DFT results

When the Fe-Ag compound FeAg (P4/mmm) is calculated with PBEsol (remark: doubtful: the cell and its end members may not have kept one structure), the energy of mixing from Ag and Fe in the Fm-3m structure is 391.5 meV/atom. We ran PBEsol on yttrium boride (YB₂) (I4/mmm) and found that its resistivity times mean free path, ρλ (in the basal plane) is 12.17 10⁻¹⁶ Ω m² and its resistivity times mean free path, ρλ (along c) is 6.385 10⁻¹⁶ Ω m². When Al₂GaPSb₂ (P3m1) is calculated with LDA, the formation energy is -0.3 eV/atom. When iridium silicide (Ir₃Si) (Pm-3m) is calculated with MACE-MPA-0 (machine-learned potential), the formation energy is -0.1 eV/atom. Experiment gives Ir3Si (I4/mcm) a formation enthalpy of -36.7 kcal/mol (298 K).